PBE+D4 predicts that Ag5LiF6 in P-3m1 (-2% biaxial strain in the (0001) plane) has a density of electronic states g(E) within roughly 0.4 eV on either side of the Fermi level of 0.071 states/eV per atom. DFT (r2SCAN) gives elemental iron in I4/mmm, No. 139 a density of electronic states g(E) within roughly 0.4 eV on either side of the Fermi level of 1.099 states/eV per atom and a highest spin moment of any atom of 2.472 μ_B. In the lab, Fe (fcc, Fm-3m) shows an ordered moment of 0.7 μB (for Fe, metastable fcc phase). WC predicts that Ni<sub>4</sub>MgS<sub>6</sub> in R-3, No. 148 has a density of electronic states g(E) within roughly 0.4 eV on either side of the Fermi level of 0.605 states/eV per atom. WC predicts that TaNbCN in P3m1 (on the lattice of TaMoCN) has a density of electronic states g(E) within roughly 0.4 eV on either side of the Fermi level of 0.471 states/eV per atom. DFT (r2SCAN) gives Al<sub>2</sub>TaTi<sub>5</sub>C<sub>4</sub> in P3m1, No. 156 (+2.4% (0001) biaxial strain, out-of-plane dimension fixed) a density of electronic states g(E) within roughly 0.4 eV on either side of the Fermi level of 0.309 states/eV per atom, an energy relative to the unstrained structure of 19.76 meV atom⁻¹ and a direction-averaged in-plane stress σ<sub>ip</sub> (positive for tension) of 10.03 GPa. r2SCAN+rVV10 predicts that Ta2Nb3VN6 in P3m1 (P3m1 order with 0% unlike pairs) has a density of electronic states g(E) within roughly 0.4 eV on either side of the Fermi level of 0.112 states/eV per atom. DFT (PBEsol) gives Ga<sub>16</sub>Ni<sub>7</sub>Ti<sub>6</sub> in Fm-3m, No. 225 (P = 3 GPa) a density of electronic states g(E) within roughly 0.4 eV on either side of the Fermi level of 0.431 states/eV per atom. r2SCAN+rVV10 gives W2Mo2Se3Te5 in Pm (+1.5% biaxial strain in the (001) plane, other dimensions held) a density of electronic states g(E) within roughly 0.4 eV on either side of the Fermi level of 0.266 states/eV per atom.